Simulation summary

Formula, Space group, System, Theory, Magnetization M [μ_B/atom]
MnAl4, Im-3m, on the lattice of MnGa4, r²SCAN, 0.00